Task: estimate the r2SCAN result for BaSn2O3 (Cmcm) (at 300 K).
Answer: median free path of the heat carriers 5.6 nm, median velocity of the phonons responsible for heat conduction 1.8 km s⁻¹ and median heat-carrier lifetime 4.1 ps